First-principles data

[DFT (PBEsol)] elemental silicon-I, interstitial Mg, in the lowest form on its migration path (remark: the same calculation in r2SCAN missed its lab check): isotropic elastic dipole in charge state +2 with the Fermi level at the VBM (positive for lattice expansion) = 8.3 eV
[optB88-vdW//rev-vdW-DF2] bond-breaking step that turns adsorbed Hf(NH3) into adsorbed Hf(NH2) plus hydrogen adatom on Hf/N-terminated HfN(100) (remark: the same calculation in rev-vdW-DF2 missed its lab check; the program warned about an electronic state; the barrier may be too low, as DFT didn't follow the whole path): activation barrier relative to the adsorbed reactant = 0.32 eV
[r2SCAN+rVV10] non-polar orthorhombic (Pbcn) HfO2 with Y on 6.25% of the cation sites and compensating vacancies on 1.56% of the O sites, with the dopants filling adjacent cation planes in turn, normal to the polar phase's b axis, stress-free, Hf30Y2O63 cell: pseudocubic lattice parameter, shortest axis = 4.944 Å, intermediate axis length of the pseudocubic unit cell = 5.214 Å, pseudocubic long-axis length = 5.700 Å
[PBEsol ΔSCF on r2SCAN+rVV10 geometries] clean RuAl(110) slab, N atom (in C6H18N3Sn; bonded to 2 C and Sn; one of 2 alike) of reacted Sn(NMe2)4 (split into C6H18N3Sn (on Al and Ru) and C2H6N (on Al and Ru)), coverage 1.00 per nm² (remark: not checked against measurements; other products may be lower): vacuum-referenced N 1s binding-energy shift (using the adsorbate-free surface work function) relative to N bonded to 2 C and Sn in gaseous Sn(NMe2)4 = -0.96 eV
[LAK on r2SCAN geometries] amorphous InGaO_x (In/Ga = 3/1), O atom (bonded to 2 In and 1 Ga; 3.54 Å from the defect) at interstitial H (charge -1; as a hydroxyl; nearest metals In at 2.7 Å, In at 2.7 Å, In at 2.7 Å, Ga at 2.8 Å and In at 3.2 Å) (remark: such values missed their lab check; a learned potential made the glass; metals trap two of the electrons, and in HSE06 such forms are almost never as stable as charge +1; includes a lasting rearrangement of the glass): ¹⁷O quadrupolar coupling constant C_Q = 4.82 MHz
[RPBE//rev-vdW-DF2] reaction Ir(C2H4)2Cp(g) + 25/2 O3(g) → Ir(s) + 2 C2H4(g) + 5 CO2(g) + 25/2 O2(g) + 5/2 H2O(g) (remark: this method missed its lab check, putting depositions too far uphill): electronic energy change of the reaction, ΔE = -44.75 eV, free energy of reaction, ΔGr, at 200 °C and a partial pressure of 1 bar for each gas = -50.55 eV, free energy of reaction, ΔGr, at 300 °C and a partial pressure of 1 bar for each gas = -51.79 eV, free energy of reaction, ΔGr, at 400 °C and a partial pressure of 1 bar for each gas = -53.00 eV
[HSE06 on r2SCAN geometries] InGaZnO4 (amorphous, low density, 5.53 g/cm³), O atom (bonded to 1 In, 1 Ga and 1 Zn; 2.81 Å from the defect) at an O vacancy (charge 0; the missing O was bonded to 1 In and 2 Ga; nearest metals Ga at 1.6 Å, In at 1.7 Å, Ga at 2.5 Å, Zn at 3.0 Å and Ga at 3.5 Å) (remark: such values missed their lab check; a learned potential made the glass): ¹⁷O quadrupolar coupling constant C_Q = -4.49 MHz
[transition-state theory on r2SCAN+rVV10] clean C54-TiSi2(001), reaction [C4H9S]* + MoCl5 → Cl* + [C4H9S]MoCl4 at a full inhibitor layer of butanethiol (bound by BuSH → C4H9S* + H*; 5.1 per nm²), less one molecule per cell,, 1.57 nm² cell, gas at 10 Pa (remark: not checked against measurements; no saddle was found; the products lie above the transition state; the slab has a lower form; with estimated vibrations): log10 of the reaction probability per impingement at T = 400 °C = -0.1